DFT results

r2SCAN run on monoclinic CaLaPdSn2 in C2/m finished: avg. Im ε_inter for λ from 800 to 2500 nm = 18
r²SCAN+U shifted to the HSE06 gap run on triclinic FeV3Sb2(PO4)6 in P1 finished: RI at 589 nm (vibration direction 40° from b) = 1.84, n (λ = 589 nm, E at 9° to a) = 1.86, refractive index at 589 nm for light polarized nearly perpendicular to the ab plane = 1.95
r2SCAN run on tetragonal Hf2Zn2In in P4/mbm finished: formation energy from the elements = -0.24 eV atom⁻¹
r²SCAN+U+rVV10 run on NiPtCl6 in P-31c finished: unsigned on-site spin magnetic moment (Ni, w/ SOC) = 1.67 μB
r2SCAN run on TiNb2Mo3 in Cmmm finished: G-modulus = 44.5 GPa, elastic modulus = 125 GPa, Poisson ratio (ν) = 0.40, ρ_calc = 8.82 g/cm^3, bulk modulus of elasticity = 207 GPa, elastic anisotropy index Aᵁ = 1.4
r2SCAN run on tetragonal Zr2Ni2GaBi in I-42d finished: hydrostatic pressure coefficient of the energy gap = 6.1 meV/GPa, computed change in band gap per unit volumetric strain = -0.77 eV, computed direct band gap deformation potential ∂Eg,dir/∂ln V = -0.77 eV, bulk modulus of elasticity = 127 GPa
r²SCAN+U+rVV10 run on CrBr2Cl in C2/m finished: CB effective mass mn* within the layers = 6.6 mₑ, electron effective mass for density of states calculations = 4.5 mₑ, effective density of states for electrons at T = 300 K = 2.4e+20 cm^-3, gap to the next-higher conduction band in the same spin channel = 0.00 eV, energy separation to the opposite-spin conduction band minimum = 1.10 eV, hole mass = 2.2 mₑ
r²SCAN+rVV10 run on monoclinic SiBCNH3Cl5 in P2_1/m finished: effective hole mass along a direction 4° from the a axis = 1.8 mₑ, hole effective mass along [010] = 5.3 mₑ, valence-band hole effective mass at an angle of 4° to the reciprocal axis c* = 28 mₑ
r2SCAN run on hexagonal LiCaSn in P-6m2 finished: G-modulus = 28.7 GPa, elastic modulus = 67.7 GPa, Poisson ratio (ν) = 0.18, ρ_calc = 3.67 g/cm^3, bulk modulus of elasticity = 34.8 GPa, elastic anisotropy index Aᵁ = 0.06
r²SCAN+U run on orthorhombic NaUO2Br2 in Amm2 finished: me* = 9.10 mₑ
r2SCAN run on orthorhombic K5LaO4 in Immm finished: closest La–O contact distance = 2.51 Å, closest K–O contact distance = 2.57 Å
r²SCAN+U run on monoclinic Sr2NiRhO5 in Cc finished: me* = 2.80 mₑ